Fe14CoNi (space group I4/mmm, tetragonal), +2% isotropic strain within the (001) plane; r2SCAN; density of states within about 0.4 eV of the Fermi level 0.545 states/eV per atom; spin polarisation near the Fermi level -45.30 %; largest spin moment on one atom 2.742 μB